Computed values

Within ωB97M-V//PBE0-D3(BJ), the gas-phase reaction Al(MeCp)Cl2 → AlHCl2 + cyclo[C(CH2)CHCHCHCH] (remark: this method missed its lab check on main-group barriers; a bond opens before this saddle, over an unknown barrier) is found to have an activation enthalpy at 298 K (one step) of 222.3 kJ/mol. Within scalar-relativistic LDA, an isolated system of one neutral boron atom and one neutral rhenium atom (lowest state found, E(AB) − E(A) − E(B)) (remark: not checked against measurements) is found to have an E_int at R = 0.5 Å of 578.3 eV and an E_int at R = 0.6 Å of 322.0 eV. an added Sn atom in a-Ta50N32O18 (relaxed from the largest voids, site-averaged) was studied in PBEsol on r2SCAN geometries (remark: the same calculation in r2SCAN missed its lab check; a learned potential made the glass; some hops end in hardly any well; single hops understate the barrier to diffusion), where its single-hop diffusion barrier, easiest hop equals 1.79 eV and its solution energy at the easiest hop's saddle against bulk Sn equals 3.12 eV. Within r2SCAN+rVV10, H2O adsorbed on bare GaP(110) (coverage 0.80 per nm², intact) is found to have an adsorption-induced deformation energy of the surface of 0.17 eV, a deformation energy of the adsorbate of 0.02 eV, an adsorbate-surface interaction energy E_int at the adsorbed geometry of -1.28 eV, a nonlocal dispersion contribution to the adsorption energy of -0.11 eV, a change in zero-point energy upon adsorption of 0.10 eV and a maximum harmonic frequency of the adsorbate of 3490 1/cm. The etch step (*Ge)2GeCl2 + Cl2(g) → (*Ge)GeCl3 + *GeCl (Cl2 breaking the Ge-Ge back bond; once the site has reacted with 1 Cl2) on Si0.5Ge0.5(100)-(2×1), with one Cl on each dimer atom (at a site where one Ge atom starts bonded to Cl at 2.14, Cl at 2.25, Ge at 2.43, Ge at 2.53 Å, 1.22 nm² cell) was studied in HSE06-D3(BJ)//r2SCAN+rVV10 (remark: not checked against measurements; includes the strain of a crowded layer; one random arrangement of the alloy), where its initial-state adsorption energy E_ads (negative values indicate binding) equals -0.20 eV and its reaction energy ΔEr from the isolated reactants to the product equals -2.28 eV. the reaction AlClF* → AlCl* + F* on Al-terminated RuAl(100) was studied in RPBE//rev-vdW-DF2 (remark: this method puts whole depositions too far uphill), where its reaction energy with each species adsorbed separately equals 0.22 eV. Within r²SCAN, substitutional silicon on the nitrogen site (Si_{N}) in GaN (total magnetic moment 1 μB for q = +2 and 2 μB for q = +1, metastable configuration at q = +1) (remark: it has rearranged away from the named sites; one charge is never the lowest (negative U); the same atoms are lower as another defect; this method missed its lab check) is found to have a transition level ε(2+/+) measured from the VBM of 1.77 eV and a transition level ε(2+/+) measured down from the CBM of 0.59 eV. In experiments on GaN (P63mc), the defect level below the conduction band is 29 meV (for Si, donor, from zero-field 1s-2p transition energy taken as 3/4 of binding energy, magneto-optical 1s-2p+ absorption). 4H-SiC (P63mc) doped with arsenic to 1.3×10²¹ cm⁻³ (2.78% of the carbon sites) (neutral impurity under periodic boundary conditions, hexagonal-layer site surrounded by 4 Si, site-symmetry group 3m, cell held at the undoped r2SCAN lattice, without spin-orbit coupling) was studied in TASK on r2SCAN geometries (remark: not checked against measurements; another form is close in energy, and other methods may prefer it), where its root-mean-square matrix element for electron scattering by dopants, multiplied by the cell volume, at wavevector transfer 0.79 Å⁻¹ and 0.40 eV from the band edge equals 82 eV Å³. a free-standing (011) film of 12 cation layers cut from polar orthorhombic (Pca21) ZrO2 (polar axis c, with 1 × (OH⁻ added on the positive face and H⁺ added on the negative face) per 38 Å² cell) was studied in r2SCAN+rVV10 (remark: not checked against measurements; rough, as the bare film leaves this phase), where its ΔE_rxn per pair of charges added to the faces (clean-slab reference, H2O consumed, exothermic if negative) equals -1.524 eV. An O atom (bonded to 4 In at 2.08 to 2.54 Å) in amorphous In2O3 (a-In2O3) (non-defective cell, melt-quench realization 2) was studied in r2SCAN with semicore states (remark: such values missed their lab check; a learned potential made the glass), where its NQCC C_Q for ¹⁷O equals -2.59 MHz. Within DD-PBE0, interstitial oxygen in amorphous indium zinc oxide (In:Zn = 5:1) (EF at the CBM, referenced to ½O2) (remark: a learned potential made the glass; not checked against measurements, and a related check on crystals missed) is found to have a SD of E_form over sites (charge state 0) of 0.21 eV and a SD of E_form over sites (charge state -2) of 0.29 eV. Within rev-vdW-DF2//r2SCAN+rVV10, the removal of one surface atom as NiF2(g) on initially bare NiSi(010), in the setting Pnma, whose b is the shortest axis, after adsorbing 7.1 F per nm² (1.13 nm² cell) (remark: not checked against measurements; a rebuilt layer, which a real surface needn't reach; an upper bound; the starting surface has a lower form) is found to have an E_removal (easiest site found, any ligands from the surface) of 6.33 eV.